DFT results

formula; case; functional; remark; energy of the proposed path's top above the adsorbed reactant [eV]
SiHCl3(ads) → SiCl3(ads) + H(ads) on Si-terminated NiSi2(111), CH2CHCH2-precovered at 5.2 nm⁻²; supercell area of 1.15 nm²; RPBE//rev-vdW-DF2; "the surface itself rearranges; the layer has a lower arrangement that the search missed; the search may have missed a lower arrangement of the layer; no saddle was found on the path; the reactant is unbound in this method, so this means little"; 1.46
H2* → 2 H* on Rh(211) with 2.2 nm⁻² of preadsorbed MeCp; supercell area of 1.78 nm²; optB88-vdW//rev-vdW-DF2; "the same calculation in rev-vdW-DF2 missed its lab check on clean surfaces' barriers; an adsorbed state may be short-lived; it may split as it lands; no saddle, as the path falls straight to the products"; 0.08
the reaction Ru(chd)(CO)2* → Ru(chd)(CO)* + CO* on Al/Ru-terminated RuAl(110); chd: 1,3-cyclohexadiene; RPBE//rev-vdW-DF2; no saddle was found on the path; 0.18
fragmentation of adsorbed MoF5 into adsorbed MoF4 and one fluorine adatom on the Si-terminated (112) face of tetragonal MoSi2 with silicon predeposited at an areal density of 16.9 atoms/nm²; supercell area of 1.24 nm²; RPBE//rev-vdW-DF2; "the surface itself rearranges; the layer rearranges into a lower form than its reference; an adsorbed state may be short-lived; a ligand has nearly left the adsorbed molecule; the layer has a lower arrangement that the search missed; counts from the reactant's rearranged layer; no saddle, as the path falls straight to the products; the top lies below the separated reactants or products"; -0.02